{"formula": "amorphous SiO2 with 4.1 OH per nm²", "case": "surface O atom (bonded to Si, and to Zr of the adsorbate; accepting an H bond from O; 0.6 Å below the adsorbate-free surface's top heavy atom; one of 2 alike) beside the adsorbed product of the step O-H* + O-Zr(C5H5)(NMe2)2* → (O)2Zr(C5H5)(NMe2)* + HNMe2 (earlier: ZrCp(NMe2)3 binds at O-H and loses NMe2 as HNMe2), coverage 0.69 per nm²", "xc": "HSE06 ΔSCF on r2SCAN+rVV10 geometries", "remark": "its lab check passed, but had no case like this; one small patch, and a learned potential made the glass; the surface is metastable, as it has a lower form; the product may have lower forms", "O 1s BE (vs. E_vac of the adsorbate-free surface, one-point calibration to experiment) [eV]": 536.98, "O 1s chemical shift referenced to the substrate's own O 1s line [eV]": -1.19}